formula	symmetry	functional	calculated electronic band gap [eV]	experimental value
Nb	Im$\bar{3}$m, #229	optB88-vdW	0.00	band gap 0 eV (a metal, no gap)